Computed values

When a C atom (in a molecule with no bond to the surface; bonded to H, 2 C and Ru; C-C 1.43 to 1.52 Å, C-Ru 2.16 Å; one of 4 alike) of intact adsorbed (benzene)(1,3-cyclohexadiene)ruthenium on hydroxylated α-Al₂O₃(0001) surface with 15.3 bridging OH groups per nm² (adsorbate coverage of 0.73 per nm²) is calculated with r2SCAN ΔSCF on r2SCAN+rVV10 geometries (remark: its lab check passed, but had no case like this), the core-level C 1s binding energy (from the vacuum level of the adsorbate-free surface, calibrated to one measured line) is 288.30 eV.
We ran HSE06 ΔSCF on r2SCAN+rVV10 geometries on a C atom (in C4H10AlO; bonded to 3 H and C; one of 2 alike) of the adsorbed product of the step Si-H* + AlMe2(OiPr) → Si-AlMe(OiPr)* + CH4 on Si0.5Ge0.5(100)-(2×1), with one H on each dimer atom (coverage 0.82 per nm²) (remark: its lab check passed, but had no case like this; one random arrangement of the alloy; the product may have lower forms) and found that its core-level C 1s binding energy (from the vacuum level of the adsorbate-free surface, calibrated to one measured line) is 289.27 eV.
When a C atom (in C7H12NOZr; bonded to 3 H and N; one of 2 alike) of the adsorbed product of the step O-Zr(C5H5)(NMe2)2* + H2O → O-Zr(C5H5)(NMe2)(OH)* + HNMe2 (earlier: ZrCp(NMe2)3 binds at O-H and loses NMe2 as HNMe2) on hydroxylated monoclinic HfO2(-111), with 2.3 terminal OH and 2.3 bridging OH per nm² (coverage 0.76 per nm²) is calculated with r2SCAN ΔSCF on r2SCAN+rVV10 geometries (remark: its lab check passed, but had no case like this; the product may have lower forms), the core-level C 1s binding energy (from the vacuum level of the adsorbate-free surface, calibrated to one measured line) is 290.36 eV.
We ran PBEsol ΔSCF on r2SCAN+rVV10 geometries on a C atom (bonded to 2 F and C, and to Ge of the surface; C-F 1.36 to 1.37 Å, C-C 1.50 Å, C-surface Ge 2.03 Å) of intact adsorbed hexafluorobutadiene on Ge(100)-p(2×2) (clean, buckled dimers) (adsorbate coverage of 0.78 per nm²) (remark: its lab check passed, but had no case like this) and found that its core-level C 1s binding energy (from the vacuum level of the adsorbate-free surface, calibrated to one measured line) is 293.38 eV.
When a C atom (bonded to 2 H, C and Zn; C-C 1.53 Å, C-Zn 1.99 Å) of intact adsorbed ZnEt2 on bare β-Si₃N₄ (101̄0) surface (adsorbate coverage of 0.76 per nm²) is calculated with PBEsol ΔSCF on r2SCAN+rVV10 geometries (remark: its lab check passed, but had no case like this; at best metastable, as a reacted form is lower), the core-level C 1s binding energy (from the vacuum level of the adsorbate-free surface, calibrated to one measured line) is 288.02 eV.
When a C atom (bonded to 3 H and N; one of 6 alike) of intact adsorbed ZrCp(NMe2)3 on (1̄11)-oriented monoclinic ZrO₂ after surface hydroxylation (4.5 × 10¹⁴ OH/cm² in bridging sites) (adsorbate coverage of 0.75 per nm²) is calculated with r2SCAN ΔSCF on r2SCAN+rVV10 geometries (remark: its lab check passed, but had no case like this; partly dissociated, with a bond stretched by over 18%; a bond of the surface opens), the core-level C 1s binding energy (from the vacuum level of the adsorbate-free surface, calibrated to one measured line) is 289.67 eV.
When a C atom (in CH4GaO; bonded to 3 H and Ga) of the adsorbed product of the step O-GaMe2* + H2O → O-GaMe(OH)* + CH4 (earlier: GaMe3 binds at O-H and loses Me as CH4) on hydroxylated bixbyite In₂O₃(111) surface with 3.4 bridging OH groups per nm² (adsorbate coverage of 0.56 per nm²) is calculated with r2SCAN ΔSCF on r2SCAN+rVV10 geometries (remark: its lab check passed, but had no case like this; the product may have lower forms), the core-level C 1s binding energy (from the vacuum level of the adsorbate-free surface, calibrated to one measured line) is 288.42 eV.
When a C atom (bonded to H and 2 C, and to Mo of the surface; C-C 1.44 to 1.45 Å, C-surface Mo 2.61 Å) of intact adsorbed NiCp2 on adsorbate-free Mo(110) (adsorbate coverage of 0.89 per nm²) is calculated with RPBE ΔSCF on r2SCAN+rVV10 geometries (remark: its lab check passed, but had no case like this; partly dissociated, with a bond stretched by over 18%; at best metastable, as a reacted form is lower), the core-level C 1s binding energy (from the Fermi level, calibrated to one measured line) is 284.45 eV.
When a C atom (in C5H9O2; bonded to 2 C and O) of reacted acetylacetone (enol) (turned into C5H9O2 (with H from the slab, on Si)) on low (α) cristobalite SiO₂(101) with 4.9 Si-H per nm² (adsorbate coverage of 0.61 per nm²) is calculated with HSE06 ΔSCF on r2SCAN+rVV10 geometries (remark: its lab check passed, but had no case like this; other products may be lower), the core-level C 1s binding energy (from the vacuum level of the adsorbate-free surface, calibrated to one measured line) is 291.52 eV.
When a C atom (bonded to 3 H and C; one of 2 alike) of intact adsorbed acetylacetone (enol) on pristine In₀.₅Ga₀.₅As(110) (adsorbate coverage of 0.69 per nm²) is calculated with PBEsol ΔSCF on r2SCAN+rVV10 geometries (remark: its lab check passed, but had no case like this; the alloy is an ordered stand-in; less sure, as electrons probably drifted into a level that the hole pulls down), the core-level C 1s binding energy (from the vacuum level of the adsorbate-free surface, calibrated to one measured line) is 290.26 eV.
When a C atom (bonded to 2 H and C, and to Zn of the surface) of intact adsorbed C2H4 on hydroxylated (0001) surface of wurtzite ZnO with 5.6 bridging OH groups per nm² (adsorbate coverage of 0.92 per nm²) is calculated with r2SCAN ΔSCF on r2SCAN+rVV10 geometries (remark: the slab has an unscreened polarization field; the slab's own field lowers the top's lines by roughly 0.2 eV against the substrate's; a bond of the surface opens), the core-level C 1s binding energy (from the vacuum level of the adsorbate-free surface, calibrated to one measured line) is 286.55 eV.
We ran r2SCAN ΔSCF on r2SCAN+rVV10 geometries on a C atom (bonded to 3 H and C; one of 3 alike) of intact adsorbed tBuNH2 on bare Cu(111) (coverage 1.14 per nm²) (remark: its lab check passed, but had no case like this; the hole is probably overscreened in this small cell) and found that its core-level C 1s binding energy (from the Fermi level, calibrated to one measured line) is 284.90 eV.
When a C atom (in C2H5Zn; bonded to 3 H and C) of reacted ZnEt2 (split into C2H5Zn (on Ga and O) and C2H5 (on Ga)) on bare β-Ga₂O₃ (010) surface (adsorbate coverage of 0.73 per nm²) is calculated with HSE06 ΔSCF on r2SCAN+rVV10 geometries (remark: its lab check passed, but had no case like this; the surface is metastable, as it has a lower form; other products may be lower), the core-level C 1s binding energy (from the vacuum level of the adsorbate-free surface, calibrated to one measured line) is 290.61 eV.
We ran RPBE ΔSCF on r2SCAN+rVV10 geometries on a C atom (in C6H14N; bonded to H, N and 2 C; one of 2 alike) of the adsorbed product of the step SiH3(NiPr2) → SiH3* + NiPr2* on pristine TiN(100) (adsorbate coverage of 0.86 per nm²) (remark: its lab check passed, but had no case like this; the product may have lower forms; the hole is probably overscreened in this small cell) and found that its core-level C 1s binding energy (from the Fermi level, calibrated to one measured line) is 286.30 eV.
When a C atom (bonded to H, 2 C and Pt) of intact adsorbed Pt(MeCp)Me3 on pristine GaN(101̄0) (adsorbate coverage of 1.01 per nm²) is calculated with r2SCAN ΔSCF on r2SCAN+rVV10 geometries (remark: its lab check passed, but had no case like this; partly dissociated, with a bond stretched by over 18%; at best metastable, as a reacted form is lower), the core-level C 1s binding energy (from the vacuum level of the adsorbate-free surface, calibrated to one measured line) is 289.10 eV.
We ran RPBE ΔSCF on r2SCAN+rVV10 geometries on a C atom (in C3H8N; bonded to 3 H and C) of reacted Ti(NEtMe)4 (split into C9H24N3Ti (on Si and Ti) and C3H8N (on Ti)) on clean (001)-oriented C54 TiSi₂ surface (adsorbate coverage of 0.64 per nm²) (remark: its lab check passed, but had no case like this; the thin slab distorts; the surface is metastable, as it has a lower form; other products may be lower) and found that its core-level C 1s binding energy (from the Fermi level, calibrated to one measured line) is 284.91 eV.
We ran HSE06 ΔSCF on r2SCAN+rVV10 geometries on a C atom (in C4H12O4Ti; bonded to 3 H and O; C-O 1.42 Å) of reacted Ti(OMe)4 (turned into C4H13O5Ti (with OH from the slab, on Si)) on Si(100)-(2×1), with one OH and one H on each dimer, and every OH on the same side of the row (coverage 0.85 per nm²) (remark: its lab check passed, but had no case like this; the surface is metastable, as it has a lower form; other products may be lower) and found that its core-level C 1s binding energy (from the vacuum level of the adsorbate-free surface, calibrated to one measured line) is 290.67 eV.
When a C atom (bonded to 2 H, C and Ga; C-C 1.53 Å, C-Ga 2.05 Å; one of 2 alike) of intact adsorbed GaEt3 on adsorbate-free Co(0001) (adsorbate coverage of 1.19 per nm²) is calculated with RPBE ΔSCF on r2SCAN+rVV10 geometries (remark: its lab check passed, but had no case like this; at best metastable, as a reacted form is lower), the core-level C 1s binding energy (from the Fermi level, calibrated to one measured line) is 283.21 eV.
When a surface C atom (bonded to 3 Si, and to Si of the adsorbate; level with the adsorbate-free surface's top heavy atom) beside reacted SiH2Cl2 (split into ClH2Si (on C and Si) and Cl (on Si)) on clean hexagonal 4H-SiC(112̄0) (adsorbate coverage of 0.93 per nm²) is calculated with r2SCAN ΔSCF on r2SCAN+rVV10 geometries (remark: its lab check passed, but had no case like this; other products may be lower), the core-level C 1s binding energy (from the vacuum level of the adsorbate-free surface, calibrated to one measured line) is 288.83 eV, the core-level C 1s binding-energy shift (relative to the substrate's own line) is 1.02 eV, the initial-state part of the C 1s shift (relative to the substrate's own line) is 0.91 eV and the final-state (screening) part of the C 1s shift (relative to the substrate's own line) is 0.11 eV.
When a C atom (in C14H17Ru; bonded to H, 2 C and Ru; one of 4 alike) of reacted Ru(EtCp)2 (split into C14H17Ru (on Ta) and H (on Ta)) on adsorbate-free Ta(110) (adsorbate coverage of 0.81 per nm²) is calculated with r2SCAN ΔSCF on r2SCAN+rVV10 geometries (remark: its lab check passed, but had no case like this; other products may be lower; a charge-transfer final state, so the main line may lie higher), the core-level C 1s binding energy (from the Fermi level, calibrated to one measured line) is 284.57 eV.
When a C atom (bonded to H and 2 C, and to Ru of the surface; C-C 1.44 to 1.48 Å, C-surface Ru 2.17 Å; one of 2 alike) of intact adsorbed Mo(C6H6)2 on adsorbate-free Ru(0001) (adsorbate coverage of 0.99 per nm²) is calculated with r2SCAN ΔSCF on r2SCAN+rVV10 geometries (remark: its lab check passed, but had no case like this; partly dissociated, with a bond stretched by over 18%; at best metastable, as a reacted form is lower), the core-level C 1s binding energy (from the Fermi level, calibrated to one measured line) is 283.81 eV.